Computed values

Formula	Symmetry	Functional	Result
WMnSrBaO6	F-43m	r²SCAN+U	density 6.89 g/cm³; energy above competing phases 19 meV/atom
tetragonal Zn$_2$CuBS$_4$	I$\bar{4}$2m	r²SCAN	density 4.14 g/cm³; energy above competing phases 20 meV/atom; cohesive energy 3.80 eV/atom
orthorhombic Sr$_5$NbN$_5$ (strontium niobium nitride)	Pbcm	HSE	static dielectric constant 16.7
monoclinic CNSI	P2$_1$	r²SCAN+D4	density 2.95 g/cm³; energy above competing phases 453 meV/atom
Rb2CdF4	I4/mmm	r²SCAN+rVV10	volume 18.9 Å³ per atom
tetragonal LaAu$_2$ZnSi (lanthanum gold zinc silicide)	I4mm	r²SCAN	net magnetic moment 0.00 μB per atom
ZrTiNi2Si2	Pmn21	GGA-PBE	volume 14.2 Å³ per atom
monoclinic CdBiSe$_2$I	C2/m	optB86b-vdW	density 6.90 g/cm³; energy above competing phases 7 meV/atom